DFT results

V2CuGa (P4/mmm)
functional: AM05
heat of formation: -0.2 eV per atom

ordered Ga0.5In0.5As0.25Sb0.75 (R3m)
functional: MACE-MPA-0 (machine-learned potential)
heat of formation: -0.1 eV per atom

Sn2GeSe3 (P3m1)
functional: SOGGA11
remark: doubtful
heat of formation: -0.3 eV per atom

cobalt nitride Co6N (P-31m)
functional: r²SCAN+rVV10
remark: doubtful: it includes the strain energy of another functional's geometry
heat of formation: 0.1 eV per atom

Pb7Se6Te (R3m)
functional: PBEsol
heat of formation: -0.3 eV per atom

Mo2CuGa intermetallic (Pmmm)
functional: r²SCAN
heat of formation: 0.1 eV per atom

ZrNb2MoS8 (P3m1)
functional: rVV10
heat of formation: -1.2 eV per atom

Hf2PbSiO8 (Cmm2)
functional: PBEsol
heat of formation: -2.6 eV per atom

Sr3ZnO (Pm-3m)
functional: HSE06
remark: doubtful: it includes the strain energy of another functional's geometry
heat of formation: -1.1 eV per atom

ordered Hf0.25Zr0.75WN (I4mm)
functional: r²SCAN
heat of formation: -1.2 eV per atom

sodium thallium iodide NaTlI2 (R3m)
functional: r²SCAN
heat of formation: -1.2 eV per atom

BiSF (Pnma)
functional: LDA
heat of formation: -1.3 eV per atom

vanadium cobalt selenide VCo3Se4 (P-43m)
functional: LDA
heat of formation: -0.4 eV per atom

calcium platinum silicide CaPt3Si (I4mm)
functional: HSE06
heat of formation: -1.0 eV per atom

aluminum antimonide AlSb (P42/mnm)
functional: PET-MAD-S 1.6 (machine-learned potential)
heat of formation: -0.2 eV per atom
expt.: AlSb (zincblende, F-43m): formation enthalpy = -0.26 eV/atom (300 K)

ordered Ba0.5Sr0.5ScS3 (Cm)
functional: PBEsol
heat of formation: -1.8 eV per atom

zirconium tantalum boride ZrTa3B4 (Pmm2)
functional: HSE06
remark: doubtful: it includes the strain energy of another functional's geometry
heat of formation: -0.9 eV per atom

nickel gallium silicide Ni2GaSi (P63/mmc)
functional: vdW-DF2
heat of formation: -0.1 eV per atom

PtIrCu2 intermetallic (Fm-3m)
functional: HSE06
remark: doubtful: it includes the strain energy of another functional's geometry
heat of formation: 0.2 eV per atom

ordered AlP0.25As0.5Sb0.25 (I-4)
functional: LDA
heat of formation: -0.4 eV per atom

CaScS2 (P4/mmm)
functional: r²SCAN
heat of formation: -2.2 eV per atom

Pt3Ni2In (P4/mmm)
functional: PBEsol
heat of formation: -0.1 eV per atom

Ru3Rh intermetallic (Pm-3m)
functional: PET-OMAD-S (machine-learned potential)
heat of formation: 0.1 eV per atom

Sc3In4Si2 (P-62m)
functional: TM
remark: doubtful: it includes the strain energy of another functional's geometry
heat of formation: -0.3 eV per atom